DFT results

According to hybrid DFT (HSE06), C6H8CdClO3P [C2/c] has a computed direct band gap of 4.82 eV and a computed band gap including spin-orbit coupling of 4.68 eV.

According to DFT (r2SCAN), ScFe6In6 [Immm] has a (ρλ)_max (worst transport axis) of 21.2 ×10⁻¹⁶ Ω m² and a transport spin polarization of 57 %.

According to r²SCAN+rVV10, BaP2 [P2_1/c] has an electron effective mass me* along the c direction of 0.35 m_e, an electron effective mass along [010] of 0.56 m_e and an electron effective mass m* parallel to the reciprocal axis a* of 1.1 m_e.

At the hybrid DFT (HSE06) level, LaYCo2Sn2C [Cm] shows a computed band gap of 0.00 eV.

According to DFT (r2SCAN), Sc2Pd3Cu2 [C2/m] has a DOS at the Fermi level of 0.46 per eV per atom.

At the r²SCAN+rVV10 level, C18H17ClN2O2 [P-1] shows an electron band mass of 11.00 m_e.

At the DFT (r2SCAN) level, AgSe3 [I4/mmm] shows a ΔHf of 0.05 eV/atom.

According to DFT (r2SCAN), Hf2MoAg [P4/mmm] has a L* of 73, a redness (a*) of 5, a b* (CIELAB color) of 0.00 and a colour coordinate C* (CIELAB) of 5.

At the DFT (r2SCAN) level, LaNbMnGe2 [I-4m2] shows a main component Vzz of the EFG tensor at La of -5.91 ×10²¹ V/m², an EFG asymmetry (La) of 0.00, a La NQCC (absolute value) of 29.4 MHz, a highest nuclear quadrupole resonance frequency of lanthanum of 6.31 MHz, a main component Vzz of the EFG tensor at Nb of -2.51 ×10²¹ V/m² and an EFG asymmetry (Nb) of 0.00.

According to r²SCAN+rVV10, C7H14ClNS2Sn [P-1] has a main component Vzz of the EFG tensor at Cl of 13.1 ×10²¹ V/m², an EFG asymmetry (Cl) of 0.15, a Cl NQCC (absolute value) of 26.0 MHz and a highest nuclear quadrupole resonance frequency of chlorine of 13.0 MHz.

According to r²SCAN+U, BaW3O9 [Pmma] has a d(log moment)/d(log volume) of 2.03 and a hydrostatic bulk modulus of 184 GPa.

At the r²SCAN+rVV10 level, C6H16Cl4N2O4Pd [P-1] shows a shortest H–O distance of 1.01 Å, a shortest N–H distance of 1.03 Å, a shortest H–C distance of 1.09 Å, a shortest C–O distance of 1.23 Å, a shortest H–Cl distance of 2.19 Å and a shortest Pd–Cl distance of 2.32 Å.

At the DFT (r2SCAN) level, Sc4AuAl12 [Im-3m] shows an unscreened Drude plasma energy of 3.31 eV, a lowest bulk plasmon energy of 15.30 eV, a plasmonic figure of merit −ε′/ε″ at 633 nm of 0.16, a solar absorptance at zero transmittance of 37 %, a visible light transmittance of a 10 nm film of 17 % and a mean imaginary part of the interband dielectric function from 800 to 2500 nm of 43.

At the DFT (r2SCAN) level, Mg2TiSnO6 [R3] shows an elastic modulus c15 of -5.8 GPa.

According to DFT (r2SCAN), CsSrNp2O7 [P4/mmm] has a hole effective mass in the ab plane of 2.1 m_e.

At the DFT (r2SCAN) level, Mg5Cu3 [P4/mmm] shows an elastic shear modulus of 39.1 GPa, an E of 96.6 GPa, a lateral contraction ratio ν of 0.23, a ρ of 3.83 g cm⁻³, a hydrostatic bulk modulus of 60.0 GPa and a universal anisotropy of 2.1.